## ZnGaInO₄ (space group P2/m), nearest-neighbor Al(Ga)–N(O) pair, Ga and Zn ordered in rows, charge +2, C1 but nearly Cs symmetry, local vibrational mode: the highest of 4 found about its light atoms, mainly a stretch of O-N
r2SCAN results
remark: its lab check passed, but had no case like this; the defect has a further local mode, which wasn't calculated
isotopic shift in harmonic frequency on replacing the defect's ¹⁴N with ¹⁵N: -17.7 cm⁻¹
¹⁶O → ¹⁸O isotope shift of the harmonic frequency for an O atom 1.40 Å from the defect N atom: -25.5 cm⁻¹

## sodium interstitial in amorphous AlN, q = +1 e, Fermi level in mid-gap, arithmetic mean over the global-minimum sites of the cells
r2SCAN results
remark: not checked against measurements; a learned potential made the glass; the glass settled further in some cells
dissolution energy relative to bulk Na: 0.18 eV
solution energy relative to an isolated Na atom: -0.90 eV